DFT results

compound	functional	remark	result
Cmcm YGe(001) on P63mc GaN(10-10)	r²SCAN+rVV10	this method failed a lab check: work of separation	work of separation 2.44 J/m²
orthorhombic molybdenum trioxide (100)/cubic zinc gallate (100) interface	r²SCAN+rVV10	-	work of separation 0.813 J/m²; shortest distance across 1.90 Å
cubic aluminum phosphide (110)/trigonal Ho$_{2}$O$_{2}$Se(01$\bar{1}$1) interface	r²SCAN+rVV10	-	work of separation 1.06 J/m²; shortest distance across 1.84 Å; interface dipole 1.60 eV
Ccce AuSn4(010) on Fm-3m MgO(100)	r²SCAN+rVV10	this method failed a lab check: work of separation	work of separation 0.481 J/m²
L10 platinum manganese (001)/hexagonal manganese antimonide (10$\bar{1}$0) interface	r²SCAN+rVV10	-	work of separation 2.24 J/m²; shortest distance across 2.56 Å; contact potential 0.504 eV
rock-salt potassium fluoride (100)/orthorhombic calcium bromide (100) interface	r²SCAN+rVV10	-	work of separation 0.108 J/m²; shortest distance across 3.32 Å; interface dipole -0.347 eV
cubic potassium magnesium fluoride (100)/orthorhombic PbBi$_{2}$S$_{4}$(001) interface	r²SCAN+rVV10	-	work of separation 0.361 J/m²; shortest distance across 2.64 Å; interface dipole -0.416 eV
Fm-3m Rh(111) on P63/mmc AuSn(10-11), fit 2	r²SCAN+rVV10	-	work of separation 3.09 J/m²; shortest distance across 2.55 Å; contact potential 0.920 eV
Fm-3m KCl(100) on Cmcm SnSe(010)	r²SCAN+rVV10	-	work of separation 0.315 J/m²; shortest distance across 3.39 Å; interface dipole -0.375 eV
Fm-3m KF(100) on P63/m Si3N4(10-10)	r²SCAN+rVV10	-	work of separation 1.50 J/m²; shortest distance across 1.69 Å; interface dipole -3.55 eV
Cmcm NiB(010) on C2/m Ga2O3(100)	r²SCAN+rVV10	this method failed a lab check: work of separation	work of separation 1.17 J/m²
Fm-3m Rb2SnCl6(111) on Fm-3m PbS(111)	r²SCAN+rVV10	-	work of separation 0.174 J/m²; shortest distance across 3.48 Å; interface dipole 0.119 eV